Simulation summary

Formula	Symmetry	Case	Functional	Average DOS within approximately ±0.4 eV of the Fermi level [states/eV per atom]
Al3NiY3Zn2	P-62m	neutral Y monovacancy (V(Y)), 27-atom cell	r2SCAN	0.626